Calculated properties

compound & symmetry & case & theory & near-Fermi-level density of states (DOS, window half-width ≈ 0.4 eV) [states/eV per atom] \\
\hline
Ga₅MoSc₂ & I4mm, No. 107 & - & DFT-HSE06 & 0.331 \\
2H-TaS₂ & - & Ge at the S position (Ge(S)), 1 in 16 & r²SCAN+rVV10 & 0.525 \\
Ga₃Cu₂Sc & P6/mmm, No. 191 & - & mBEEF & 0.290 \\
YIrZn & Cmcm & neutral Ir vacancy, 36-atom cell & DFT-PBEsol & 0.509 \\